First-principles data

[r²SCAN] Pd2Si (dipalladium silicide) [P-62m], interstitial gold: QTAIM atomic charge q(Au) = -0.50 e, magnetic moment on the Au atom = 0 Bohr magnetons, Ω_rel = 21.1 Å^3, minimum Au-Si distance = 2.51 Å, minimum Au-Pd distance = 2.63 Å
[ωB97X-D3(BJ)] gas-phase protonolysis TS for InClI2 + HI → InI3 + HCl, singlet path: H···Cl separation in the nascent bond = 1.74 Å, Mayer bond order of the forming H-Cl bond = 0.29
[HSE06 on r2SCAN geometries] amorphous Ga-Zn oxide (Ga:Zn = 1:1), Zn atom (bonded to 4 O; 3.54 Å from the defect) at an O vacancy holding two H (charge 0; as two H on metals; the missing O was bonded to 2 Ga and 1 Zn; nearest metals Ga at 1.7 Å, Ga at 2.0 Å, Zn at 2.4 Å, Zn at 3.0 Å and Zn at 3.3 Å) (remark: such values missed their lab check; a learned potential made the glass): C_Q (e²qQ/h) of ⁶⁷Zn = 25.6 MHz
[r²SCAN] amorphous In-Zn oxide (In:Zn = 2:1), 96 O atoms, defect-free, quenched sample 5 (remark: such values missed their lab check; a learned potential made the glass): mean absolute ¹⁷O quadrupolar coupling constant C_Q over all sites = 2.75 MHz, average magnitude of C_Q(¹⁷O) for the 19 O atoms bonded to 3 metals = 4.46 MHz, average magnitude of C_Q(¹⁷O) for the 74 O atoms bonded to 4 metals = 2.32 MHz, average magnitude of C_Q(¹⁷O) for the 3 O atoms bonded to 5 metals = 2.48 MHz
[HSE06 on r2SCAN geometries] amorphous oxide with a metal composition of In:Ga:Zn = 3:2:1, In atom (bonded to 6 O at 2.09 to 2.56 Å), defect-free, quenched sample 5 (remark: such values missed their lab check, which had only other elements; a learned potential made the glass): quadrupole coupling constant C_Q of ¹¹⁵In = -223 MHz
[PBEsol] OsSi (osmium monosilicide) [Pm-3m], vacant silicon site adjacent to interstitial nitrogen (remark: not checked against measurements): formation energy above that of the most favorable N site, at the Os-rich extreme where the formation energy of a native defect falls to zero = 0.00 eV, formation energy above that of the most favorable N site, at the Si-rich extreme where the formation energy of a native defect falls to zero = 2.26 eV, relative formation energy of N (most stable site = 0) at chemical potentials midway between the two limits = 0.00 eV
[RPBE//rev-vdW-DF2] reaction AlHBr* → AlH* + Br* on Al-terminated D023-ZrAl3(110): Ea from the adsorbed reactant = 0.23 eV
[r2SCAN+rVV10] α-cristobalite SiO2(101) surface with 4.9 single silanol groups/nm², reaction O-InMe2* + MeOH → O-InMe(OMe)* + CH4 (co-reactant's ligand exchange; following O-H* + InMe3 → O-InMe2* + CH4; the grafted In is bonded to one O and one OH of the surface), 1.63 nm² cell (remark: not checked against measurements): E(pre-reaction complex) − E(surface) − E(gas-phase reactant) = -0.93 eV, E(separated products) − E(separated reactants) = -0.99 eV, energy of reaction with all products still adsorbed, relative to the isolated reactants = -1.12 eV, ΔE for desorption of the volatile product = 0.12 eV
[r2SCAN+rVV10] BiSbTe3 [P2/m], ruthenium substitutional on bismuth, an ordered alloy: Ru–Te nearest-neighbour bond length for charge -1 = 2.67 Å, off-centre displacement of the Ru atom at charge -1 = 0.27 Å
[PBEsol on r2SCAN+rVV10 geometries] a free-standing (01-12) film of 8 cation layers cut from α (corundum, R-3c) Al2O3, indexed on a 4.8 × 4.8 × 13.0 Å cell, 2×2 cell, bare, doped with 2 Mg for Al and 1 O vacancy per 97 Å² cell, dopants in the second cation layer (remark: not checked against measurements; includes a move of the O vacancy to the surface): solution energy (taking up rock-salt MgO and giving off corundum) = 0.697 eV per Mg, vacuum-level step change ΔΔE_vac (doped minus undoped, dopant side minus opposite side) = -0.18 eV
[HSE06] wurtzite GaN [P63mc], Be on Ga's site next to Fe on Ga's site, charge -1, spin 5/2, about C1 symmetry, nucleus: Ga with 4 N at 1.95 Å, 3.17 Å from the atom with the most spin (remark: the isotropic part lacks core polarization): principal value of A(⁶⁹Ga) closest to zero = 5.07 MHz, intermediate-magnitude principal value of the ⁶⁹Ga hyperfine tensor = 5.83 MHz, ⁶⁹Ga A-tensor eigenvalue of largest magnitude = 8.29 MHz
[HISS] N-vacancy defect near the interface between Si2N2O and Si(001), 1.4 Å into the amorphous Si2N2O from interface 1, at a site bonded to 3 Si (remark: one site in one model; a metastable level in HSE06; includes a wider rearrangement of the stack; the same calculation in HSE06 missed its lab check): (0/-1) charge transition level above the Si VBM = 1.25 eV
[HISS] an O vacancy near the interface of amorphous Al2O3 on amorphous SiO2, 0.9 Å into the amorphous SiO2 from interface 1, total charge 0, reaction: Si-Si + a free H atom → Si• + H-Si, or a bridge of H (remark: one path at one site in one model; the reactants have a lower arrangement; not checked against measurements): forward activation energy = 0.11 eV, energy of the final state relative to the initial state = -0.22 eV
[HSE06] near-interface V_O–F complex for SiO2 on Si0.75Ge0.25(110) pseudomorphically strained to Si, 0.3 Å into the amorphous SiO2 from interface 1 (remark: one site in one model): net spin magnetic moment in charge state 0 = 1 Bohr magnetons, length of the shortest bond formed by the F atom, with Si, charge state 0 = 1.594 Å, IAO partial charge on F (charge state 0) = -0.54 e, largest Hirshfeld atomic magnetic moment, on Si, in charge state 0 = 0.49 Bohr magnetons
[optB88-vdW//rev-vdW-DF2] breakup of surface-bound CHC into adsorbed CH and a C adatom on the (111) face of iridium already carrying 5.8 nitrogen atoms per square nanometer, 1.03 nm² cell (remark: not checked against measurements; the layer rearranges into a higher form than its reference, and a lower one may exist): reaction energy at infinite separation of the adsorbed species = 0.12 eV
[r2SCAN+rVV10//rev-vdW-DF2] atomic O adsorbed on Mo(110) precovered with 2.3 (EtCp) per nm², 1.75 nm² cell (remark: the same calculation in rev-vdW-DF2 missed its lab check on clean surfaces; the clean surface's cell may differ in width): adsorption energy relative to that on the clean surface (positive = destabilized) = -0.09 eV
[HSE06-D3(BJ)//r2SCAN+rVV10] β-Si3N4(0001) with respective NH2 and NH surface densities of 6.0 and 6.0 nm⁻², reaction Ga-N-H* + TiCl4 → Ga-N-TiCl3* + HCl (next cycle's ligand exchange; following N-H* + GaMe3 → N-GaMe2* + CH4 and then N-GaMe2* + NH3 → N-GaMe(NH2)* + CH4 and then N-GaMe(NH2)* + NH3 → N-Ga(NH2)2* + CH4; the grafted Ga is bonded to one N and one NH2 of the surface), 1.50 nm² cell (remark: r2SCAN+rVV10 missed its lab check on barriers; a higher saddle may lie on the way): barrier height ΔE‡ referenced to the adsorbed reactant state = 0.89 eV, energy of the transition state with respect to the infinitely separated reactants = -1.29 eV, reverse barrier height measured from the adsorbed product state = 0.15 eV
[LDA] vacancy-compensated, anion-doped Pca2₁ HfO2 with C on 3.12% of anion sites and 3.12% of O sites empty, stress-free, Hf32C2O60 cell (remark: not checked against measurements): lattice parameter a = 5.176 Å, cell length b = 4.947 Å, c = 5.027 Å
[r2SCAN+rVV10 on rescaled rev-vdW-DF2 geometries] F migration at Ru(10-11) (toward the bulk), 1.5 F atoms/nm², from its most stable site up to 2.15 Å deep to that 2.15 to 4.3 Å deep (remark: not checked against measurements; the saddle leads to a state with a displaced host atom; not the effective barrier, as the route passes a lower minimum that would trap the atom): saddle-point energy relative to the initial site, ZPE not included = 0.24 eV
[LAK on r2SCAN geometries] low-density a-InGaZnO4 (ρ = 5.24 g/cm³), Ga atom (with a share of the trapped electrons; neighbours O at 1.86, 1.93 and 1.93 Å; nearest metal Ga at 2.55 Å; 1.32 Å from the defect) at an O vacancy (charge 0; the missing O was bonded to 2 Ga and 1 Zn; nearest metals Ga at 1.3 Å, Ga at 1.5 Å, Zn at 3.1 Å, Ga at 3.9 Å and In at 3.9 Å) (remark: such values missed their lab check; a learned potential made the glass): NQCC C_Q for Ga-71 = -15.1 MHz, asymmetry parameter η of the electric field gradient tensor = 0.58
[r2SCAN+rVV10//rev-vdW-DF2] CH3CH(CH2)CH3 adsorbed on the N-precovered Al-terminated θ-CuAl2(001) surface (8.2 N atoms/nm²), 1.46 nm² cell (remark: the same calculation in rev-vdW-DF2 missed its lab check on clean surfaces; the surface itself rearranges; the layer rearranges into a higher form than its reference, and a lower one may exist; the layer has a lower arrangement that the search missed; the search may have missed a lower arrangement of the layer; may include a further rebuilding of the surface): ΔE_form (ref. CH4(g) and H2(g)) = 2.02 eV, adsorption energy relative to that on the clean surface (positive = destabilized) = -0.27 eV
[PBEsol ΔSCF on HSE06 geometries] amorphous Al2O3 on amorphous In3GaZn2O8, O atom (bonded to 2 Al at 1.71 to 1.75 Å and 1 In at 2.16 Å; 2.9 Å from the defect's centre; 0.9 Å into the amorphous In3GaZn2O8 from the interface) at an O vacancy (charge +2; 1.2 Å into the amorphous Al2O3 from the interface) in a stack (remark: atoms' shifts narrowly missed their lab check; one small model of the interface; includes a wider rearrangement of the stack): O 1s BE shift (reference: mean peak position inside the amorphous In3GaZn2O8, defect absent) = 0.82 eV, initial-state term of the O 1s XPS chemical shift, measured from the mean peak position within the amorphous In3GaZn2O8 layer of the model without the defect = -0.20 eV, core-hole relaxation contribution to the O 1s chemical shift vs. the defect-free a-In3GaZn2O8 interior average = 1.02 eV
[RPBE + transition-state theory with a kT/h prefactor] V_O near the interface of SiO2 on Si0.5Ge0.5(001), Si0.5Ge0.5 lattice-matched in plane to Si, 5.7 Å into the amorphous SiO2 from interface 1, total charge 0, reaction: Si-Si + H2 → Si-H + H-Si (remark: one path at one site in one model; not checked against measurements): log10(k_rev/s⁻¹) with zero-point energy correction at 125 °C = -21.9, log10(k_rev/s⁻¹) with zero-point energy correction at 400 °C = -7.4
[HSE06 on r2SCAN geometries] an extra Ni atom in organosilicate glass (SiCOH) with one methyl group to three Si, charge +1, Fermi level at mid-gap, mean over cells' lowest sites (remark: not checked against measurements; the glass is a bond-switching model): incorporation energy relative to an isolated Ni atom = -1.86 eV
[optB88-vdW//rev-vdW-DF2] the reaction TaH2(NH2)Cp2* → TaH2Cp2* + NH2* on N-terminated ε-TaN(10-11) (remark: this method puts whole depositions too far uphill; an adsorbate's ring lies on the surface, and has nearly left its metal): reaction energy at infinite separation of the adsorbed species = -1.15 eV
[transition-state theory with Eckart tunneling on ωB97M-V//ωB97X-D3(BJ)] ligand redistribution GeH3CH3(g) + Al(CH3)3(g) → GeH2(CH3)2(g) + AlH(CH3)2(g) (remark: not checked against measurements): common logarithm of the high-pressure limiting rate coefficient in cm³ molecule⁻¹ s⁻¹ at 100 °C = -29.9, common logarithm of the high-pressure limiting rate coefficient in cm³ molecule⁻¹ s⁻¹ at 200 °C = -26.6, common logarithm of the high-pressure limiting rate coefficient in cm³ molecule⁻¹ s⁻¹ at 300 °C = -24.5, common logarithm of the high-pressure limiting rate coefficient in cm³ molecule⁻¹ s⁻¹ at 400 °C = -22.9
[DD-RSH-CAM] YAG (yttrium aluminum garnet) [Ia-3d], barium substitutional on yttrium (remark: a lower state may be missing; a further charge may be stable; this method missed its lab check): most positive stable charge = 1 e, lowest stable defect charge state = -1 e
[r2SCAN molecular dynamics] H-terminated 4H-SiC(0001) with one H bonded to every topmost Si, recoil ejection of C from the surface, kick 50° from the outward normal at a random open azimuth to the C atom, which has 4 C-Si bonds to the surface and lies 2.10 Å below the highest atom, 0.98 nm² cell at 0 K, one trajectory after a recoil of 21.06 eV: spin moment inside the atomic spheres of the carbon at 47.19 fs = 0.87 Bohr magnetons, spin moment inside the atomic spheres of the carbon at 56.82 fs = 0.98 Bohr magnetons, spin moment inside the atomic spheres of the carbon at 68.33 fs = 1.00 Bohr magnetons, spin moment inside the atomic spheres of the carbon at 80.17 fs = 1.01 Bohr magnetons
[PBEsol on HSE06 geometries] alpha-aluminium oxide, gallium substitutional on aluminum adjacent to a carbon substitutional on aluminum, charge +3, spin 1, about C1 symmetry: N↑ − N↓ summed over all Al atoms = -0.02 electrons, N↑ − N↓ summed over all C atoms = 0.00 electrons, N↑ − N↓ summed over all Ga atoms = 0.00 electrons, N↑ − N↓ summed over all O atoms = 2.02 electrons
[HSE06 on r2SCAN geometries] amorphous La2O3 with one added Sb atom, charge +2, Fermi level at mid-gap, mean over cells' lowest sites (remark: not checked against measurements; a learned potential made the glass; the glass settled further in some cells; this method may prefer other sites): incorporation energy relative to an isolated Sb atom = -2.50 eV
[HSE06] HfZrO4 [Pc], W on Hf's site next to a vacancy of O, an ordered alloy, in its lowest form at each charge (remark: the supercell may bias an open shell's anisotropy; it may have changed its form; not checked against measurements): (+4/+3) charge transition level above the VBM at +2% biaxial strain in the (001) plane = 3.085 eV
[PBEsol ΔSCF on r2SCAN geometries] TiN(111)/orthorhombic Hf0.5Zr0.5O2/TiN(111) stack, N atom (bonded to 6 Ti at 2.06 to 2.13 Å; 3.0 Å from the defect's centre; 1.2 Å into the electrode from the electrode's outer plane that the polarization points towards) at O on N's site (1.2 Å into the electrode from the electrode's outer plane that the polarization points towards) in a stack (remark: atoms' shifts narrowly missed their lab check; one small model of the interface; the stack's own moments are left out): N 1s binding energy shift with respect to the same atom without the defect = 0.13 eV, N 1s initial-state shift referenced to the same atom without the defect = 0.10 eV, N 1s chemical shift due to final-state effects, relative to the same atom in the defect-free system = 0.03 eV